First-principles data

| formula | system | theory | remark | ETS relative to the gas-phase reactant [eV] |
|---|---|---|---|---|
| the reaction Ni(CH2CHCH2)(Cp)* → Ni(CH2CHCH2)* + (Cp)* on Ni-terminated δ-Ni2Si(100) (axes b < a < c) precovered with 1.9 CH2CHCH2 per nm² | 1.05 nm² cell | RPBE//rev-vdW-DF2 | the layer rearranges into a higher form than its reference, and a lower one may exist | 0.71 |